{"formula": "In2GaP3", "sg": "Imm2", "case": "uniaxial strain ∥ [010]: +1.6%", "xc": "GGA-PBE", "harmonic average of the effective mass of holes over crystal directions [m₀]": 0.159}
{"formula": "Cd7ZnS8", "sg": "P3m1", "case": "(11-20) in-plane biaxial strain of +1.6%, no out-of-plane cell relaxation", "xc": "GGA-PBEsol", "harmonic average of the effective mass of holes over crystal directions [m₀]": 0.331, "mean in-plane stress (negative in compression) [GPa]": 2.143}
{"formula": "GeBi2STe3", "case": "sheet, +1.5% uniaxial strain in its plane, at right angles to a shortest lattice vector", "xc": "LDA", "remark": "doubtful: the gap is so narrow that the bands may be inverted", "harmonic average of the effective mass of holes over crystal directions [m₀]": 0.406}
{"formula": "Cu2CdTiSe4", "sg": "I-42m", "xc": "GGA-PBEsol", "harmonic average of the effective mass of holes over crystal directions [m₀]": 1.574}
{"formula": "Ge4SSe7", "sg": "C2", "xc": "TPSS", "harmonic average of the effective mass of holes over crystal directions [m₀]": 0.521}
{"formula": "caustic soda (NaOH)", "sg": "Pbcm", "case": "(010) in-plane biaxial strain of +1.5%, no out-of-plane cell relaxation", "xc": "GGA-PBEsol", "remark": "doubtful", "harmonic average of the effective mass of holes over crystal directions [m₀]": 1.358}
{"formula": "SbSCl", "sg": "Pnma", "xc": "rev-vdW-DF2", "harmonic average of the effective mass of holes over crystal directions [m₀]": 0.673}
{"formula": "zinc monoselenide (ZnSe)", "sg": "R3m", "case": "(0001) in-plane biaxial strain of +1.5%, no out-of-plane cell relaxation", "xc": "PBE+D4", "harmonic average of the effective mass of holes over crystal directions [m₀]": 0.242, "experiment": "unstrained ZnSe (zincblende, F-43m): hole mass 0.6 m_e (300 K)"}
{"formula": "Ge4SSeTe2", "sg": "Pm", "case": "sheared by +2.25% between the [100] and [010] axes", "xc": "LDA", "remark": "doubtful: the gap is so narrow that the bands may be inverted", "harmonic average of the effective mass of holes over crystal directions [m₀]": 0.189}
{"formula": "CuBiBr2I2", "sg": "P2/m", "case": "external pressure of 1.5 GPa", "xc": "vdW-DF-C09", "harmonic average of the effective mass of holes over crystal directions [m₀]": 0.827}
{"formula": "La2BiAlO6", "sg": "P-6m2", "case": "on the lattice of La2YAlO6", "xc": "optB88-vdW", "harmonic average of the effective mass of holes over crystal directions [m₀]": 0.893}
{"formula": "MgHgCd3S5", "sg": "R3m", "xc": "r²SCAN", "harmonic average of the effective mass of holes over crystal directions [m₀]": 0.367}
{"formula": "rock-salt KBr", "sg": "Fm-3m", "xc": "r²SCAN", "harmonic average of the effective mass of holes over crystal directions [m₀]": 1.411, "melting temperature [K]": 908.5, "experiment": "melting point 734 °C (fcc)"}
{"formula": "Ga5ScN6", "sg": "P3m1", "xc": "GGA-PBE", "harmonic average of the effective mass of holes over crystal directions [m₀]": 0.539, "Hill shear modulus [GPa]": 79.80, "isotropic Young's modulus in the Voigt–Reuss–Hill (VRH) scheme [GPa]": 205.8, "C11 [GPa]": 293.8, "C12 [GPa]": 106.2}
{"formula": "SnSi2O6", "sg": "C2", "xc": "r²SCAN", "remark": "doubtful", "harmonic average of the effective mass of holes over crystal directions [m₀]": 2.977}
{"formula": "BaSc2HfO6", "sg": "I-42m", "xc": "GGA-PBEsol", "harmonic average of the effective mass of holes over crystal directions [m₀]": 1.098}
{"formula": "HfMoO5", "sg": "Pm", "case": "uniaxial strain ∥ [100]: +3%", "xc": "GGA-PBE", "harmonic average of the effective mass of holes over crystal directions [m₀]": 2.026, "E_strained − E_unstrained [meV/atom]": 3.602, "uniaxial stress (+ tensile, − compressive) [GPa]": 2.720}
{"formula": "Mg3Al2N4", "sg": "C2/c", "case": "(100)-plane biaxial strain: +3%", "xc": "LDA", "remark": "doubtful", "harmonic average of the effective mass of holes over crystal directions [m₀]": 0.702}
{"formula": "H4InNF4", "sg": "I4/mcm", "xc": "PBE+D3(BJ)", "harmonic average of the effective mass of holes over crystal directions [m₀]": 1.540}
{"formula": "GaScO3", "sg": "C2/m", "xc": "optB88-vdW", "remark": "doubtful", "harmonic average of the effective mass of holes over crystal directions [m₀]": 2.071}
{"formula": "Y2InGaO6", "sg": "R3", "case": "external pressure of 12 GPa", "xc": "GGA-PBEsol", "remark": "doubtful", "harmonic average of the effective mass of holes over crystal directions [m₀]": 2.364}
{"formula": "Sn2GeSiO8", "sg": "P2/m", "xc": "GGA-PBE", "harmonic average of the effective mass of holes over crystal directions [m₀]": 1.411}
{"formula": "delafossite AgTaN2", "case": "(11-20)-plane biaxial strain: +0.5%", "xc": "r²SCAN", "harmonic average of the effective mass of holes over crystal directions [m₀]": 0.350, "E_strained − E_unstrained [meV/atom]": 0.810, "mean in-plane stress (negative in compression) [GPa]": 2.174}
{"formula": "Na2BiNbO6", "sg": "R3", "case": "at the lattice parameters of Na2TaNbO6", "xc": "GGA-PBE", "harmonic average of the effective mass of holes over crystal directions [m₀]": 4.883}